First-principles data

Formula  Symmetry  System  Method  Ionization energy [eV]
trigonal Ga2NP  P3m1  (11-20) facet, 5.3 Å thick layer  PBE  5.40